Calculated properties

Compound & Space group & System & Theory & Remark & Energy of substitution [eV] \\
\hline
RuWO$_{5}$ & Amm2 & S-for-O substitution (next to 2 Ru and 1 W), 1 in 20 & r2SCAN meta-GGA & doubtful: two programs disagree under PBEsol & 2.8 \\
MgZn3S4 & Cm & Hg substituting for Zn (site 1 of 3), 1 in 12 & PET-OMat-S (machine-learned potential) & - & 1.5 \\
LiCu$_{2}$Si & Fm-3m & Cd-for-Cu substitution, 1 in 16 & DFT (PBEsol) & doubtful & 1.2 \\
Zn$_{7}$Al & P-6m2 & In-for-Zn substitution (site 3 of 3), 1 in 21 & r2SCAN meta-GGA & - & 0.7 \\
MgSn5Te6 & C2/m & Bi substituting for Sn (site 2 of 3), 1 in 15 & DFT (PBEsol) & doubtful & 0.6 \\
cinnabar-type mercury(II) telluride & - & Mg-for-Hg substitution, 1 in 12 & MACE-MPA-0 (machine-learned potential) & - & -1.2 \\
CsLi$_{2}$H$_{3}$O$_{3}$ & P2$_{1}$/m & S-for-O substitution (site 2 of 3), 1 in 12 & HSE06 hybrid DFT & doubtful: the cell isn't fully relaxed & 2.2 \\
SrCu2O3 & Cmmm & Li substituting for Cu, 1 in 12 & vdW-DF2 & doubtful: it includes the strain energy of another functional's geometry & -2.3 \\
Mn$_{2}$InTaO$_{6}$ & R3 & S-for-O substitution (site 1 of 2), 1 in 24 & r2SCAN+rVV10 & doubtful: it includes the strain energy of another functional's geometry & 3.4 \\
Pb$_{2}$SeTe & P2/m & I-for-Se substitution (site 2 of 2), 1 in 6 & r2SCAN meta-GGA & - & 0.5 \\
Mg$_{2}$Cd$_{3}$HgS$_{6}$ & Cm & As-for-S substitution (next to 3 Cd and 1 Mg), 1 in 18 & SevenNet-l3i5 (machine-learned potential) & - & 1.9 \\
indium orthovanadate-V & - & Sb-for-In substitution, 1 in 4 & DFT-LDA & doubtful: it includes the strain energy of another functional's geometry & 1.0 \\